Formula, Symmetry, Case, lab value, Theory, Remark, γ_surf [J/m^2]
YGaAl2N4(010) surface, C2/m, 4.6-Å-thick slab, -, PET-OMat-S (machine-learned potential), -, 2.1
Zr(001) surface, Fm-3m, 4.5-Å-thick slab, "Zr (α (hcp), P63/mmc): mean surface energy = 1.9 J/m²", PBE, -, 1.3
CuPN2(110) surface, I-42d, 7.7-Å-thick slab, -, PBE+D4, doubtful: it includes the strain energy of another functional's geometry, 1.9
CrB-type NbB(001) surface, -, 7.9-Å-thick slab, -, r2SCAN, -, 3.3
rhombohedral Al4C3(10-11) surface, -, 8.7-Å-thick slab, -, PBE, -, 1.5
Re3Ni(0001) surface, P63/mmc, 8.7-Å-thick slab, -, optB88-vdW, doubtful: it includes the strain energy of another functional's geometry, 3.2
CsCl-type RuAl(110) surface, -, 8.5-Å-thick slab, -, PBEsol, -, 2.5
KYF4(11-20) surface, R-3m, 6.0-Å-thick slab, -, LDA, -, 0.6
norsethite BaMgC2O6(11-20) surface, R-3m, 5.0-Å-thick slab, -, PBEsol, -, 0.8
ordered Cd0.5Hg0.5Te(11-20) surface, P3m1, 7.0-Å-thick slab, -, MACE-MPA-0 (machine-learned potential), -, 0.1
BaHfTe3(100) surface, Pnma, 4.0-Å-thick slab, -, PBE, doubtful: it includes the strain energy of another functional's geometry, 0.6
hcp Ti(0001) surface, -, 9.3-Å-thick slab, Ti (P63/mmc): mean surface energy = 1.7 J/m², RPBE, doubtful: it includes the strain energy of another functional's geometry, 1.9
HfTa2Si6, C222, "(001) surface, 19.9 Å film", -, PBEsol, -, 2.6
chalcopyrite CuAlTe2(110) surface, -, 8.5-Å-thick slab, -, PBE+D4, doubtful: it includes the strain energy of another functional's geometry, 0.5
M'-type YTaO4(010) surface, -, 16.6-Å-thick slab, -, PBE, -, 0.6
ordered CoGe0.5Si0.5(100) surface, P21, 9.1-Å-thick slab, -, PET-OMat-S (machine-learned potential), -, 1.4
CoAg2Cu(010) surface, C2/m, 5.4-Å-thick slab, -, SevenNet-0 (machine-learned potential), -, 1.1
CsCl-type CsAu, Pm-3m, "(110) surface, 9.3 Å film", -, PET-OMAD-S (machine-learned potential), -, 0.2
In3GaTe2Se2, C2, "(100) surface, 4.1 Å film", -, PBEsol, -, 0.2
Al2NP(11-20) surface, R3m, 6.9-Å-thick slab, -, rSCAN, doubtful: it includes the strain energy of another functional's geometry, 0.6
Cd3Hg2Te5, I-4m2, "(100) surface, 4.6 Å film", -, PBE+D4, doubtful: it includes the strain energy of another functional's geometry, 0.3
PtNiCuZn(110) surface, Pmm2, 8.7-Å-thick slab, -, PBE, -, 1.3
ordered Mg0.25Zn0.75S0.75Se0.25(010) surface, Cm, 7.8-Å-thick slab, -, PBEsol, -, 0.4
In2GaP3(100) surface, I-4m2, 6.1-Å-thick slab, -, PBEsol, -, 0.8
Ti3Sn(111) surface, Pm-3m, 9.6-Å-thick slab, -, PBE, -, 1.4
CSi3, P3m1, "(11-20) surface, 3.4 Å film", -, PBE, -, 0.6
beta-Si3N4(0001) surface, P63/m, 4.4-Å-thick slab, Si3N4 (phase not stated): mean surface energy = 1.8 J/m² (clean powder surface), PBEsol, doubtful: it includes the strain energy of another functional's geometry, 3.2
monoclinic InGaO3(100) surface, C2/m, 12.7-Å-thick slab, -, RPBE, doubtful: it includes the strain energy of another functional's geometry, 0.2
rock-salt LiCl(110) surface, -, 9.0-Å-thick slab, -, LDA, -, 0.5
stishovite (SiO2), P42/mnm, "(001) surface, 5.4 Å film", "SiO2 (phase not stated): mean surface energy = 0.2577 J/m² (powder, filler surface in air, sum of dispersion and polar components, gravimetric wetting measurement)", MACE-MPA-0 (machine-learned potential), -, 0.7
LaAu(010) surface, Cmcm, 22.7-Å-thick slab, -, vdW-DF, -, 0.9
GaN(10-10) surface, -, 5.5-Å-thick slab, -, PBE, doubtful: it includes the strain energy of another functional's geometry, 1.7